crystal	space group	system	method	remark	result
Fe3Co5	Amm2	-	GGA-PBE	-	electronic density of states near the Fermi level (within about 0.4 eV) 1.264 states/eV per atom; spin polarization near E_F -33.18 %; largest local spin magnetic moment μ_spin 2.499 μB
Li3Cl2Br	C2/m	substitutional S impurity at the Br site, 1 out of 5	r²SCAN	-	total spin magnetic moment of the cell 1 μB; largest local spin magnetic moment μ_spin 0.480 μB
Zn2Mn3O8	P63mc	substitutional Cu impurity at the Zn site (6-fold site), 1 out of 4	PBE+U	doubtful	total spin magnetic moment of the cell 17 μB; largest local spin magnetic moment μ_spin 3.175 μB
Al8C4S3O	R3m	-	GGA-PBEsol	-	D_calc 2.635 g/cm³; ⟨d_NN⟩ 1.988 Å; unit-cell edge length a 6.750 Å; unit-cell edge length c 18.01 Å; mean nearest-neighbour (NN) distance of oxygen for a coordination number of 4 2.196 Å; mean nearest-neighbour (NN) distance of sulfur for a coordination number of 4 2.379 Å
Mg3Sb2	P-3m1	Li substituting for Mg (7-fold site), 1 in 27	PET-OMAD-S+D3(BJ) (machine-learned potential)	-	ΔE_sub 0.0 eV
Rb2Pd3Se4(010) surface	Fddd	slab thickness = 5.5 Å	GGA-PBE	-	workfunction 3.5 eV
Ga5AsSb4(100) surface	I-4m2	slab thickness = 8.7 Å	revPBE	doubtful: it includes the strain energy of another functional's geometry	surface energy γ 0.4 J/m^2
W2S3Te	P3m1	neutral vacancy on the W sublattice (next to 3 S and 3 Te), vs. pure elements, 24 atoms/cell	PBE+D3(BJ)	-	ΔE_f 3.3 eV
Ti2PtPdSi2	Pmn21	-	r²SCAN	-	average volume per atom 15 Å³/atom
CsMnSb	P4/nmm	neutral Mn interstitial, vs. pure elements, 24 atoms/cell	GGA-PBEsol	-	ΔE_f 1.8 eV
LaNiBN(001) surface	P4/nmm	slab thickness = 22.1 Å	r²SCAN	-	workfunction 2.1 eV
MgCdZn3S5	R3m	-	WC	doubtful: it includes the strain energy of another functional's geometry	E_form -0.8 eV/atom
NiCuAl2	P4/mmm	(110) surface, 10.2 Å film	GGA-PBEsol	-	electronic density of states near the Fermi level (within about 0.2 eV) 0.353 states/eV per atom
TiRh(11-20) surface	P-6m2	slab thickness = 8.6 Å	WC	doubtful: it includes the strain energy of another functional's geometry	surface energy γ 1.9 J/m^2
In3Ga2P3Sb2	Cm	-	GGA-PBEsol	-	calculated HOMO-LUMO energy gap ΔE_HL 0.104 eV
W2MoGeSi5	Cm	neutral Si vacancy (next to 1 Mo, 5 Si and 4 W), 27-atom cell	r²SCAN	-	electronic density of states near the Fermi level (within about 0.4 eV) 0.350 states/eV per atom